Computed values

compound	symmetry	system	method	remark	result
hexagonal ruthenium	P6_3/mmc	interstitial ruthenium at the basal-plane ⟨a⟩-type edge dislocation, 1/3⟨11-20⟩(0001) slip system, line direction ξ = ⟨1-100⟩, 1 defect per 9.3 Å of line length	DFT-PBEsol	the same calculation in r2SCAN missed its lab check in other metals; may not be converged with the cell's size	defect–dislocation binding energy, positive for attraction 8.13 eV
cubic silicon	Fd-3m	Si-site Te impurity at the 90-degree Shockley partial dislocation, Burgers vector 1/6⟨112⟩, line along ⟨110⟩, glide plane (111), core structure: glide set, with the double-period reconstruction, one defect per 15.4 Å of line	DFT-r2SCAN	this method missed its lab check	defect–dislocation binding energy at midgap E_F, q = +1 at the core and q = +2 in the bulk, positive for attraction 0.72 eV; defect–dislocation binding energy for q = +2, positive for attraction 0.40 eV; defect–dislocation binding energy for q = +1, positive for attraction 0.76 eV; defect–dislocation binding energy for q = 0, positive for attraction 1.01 eV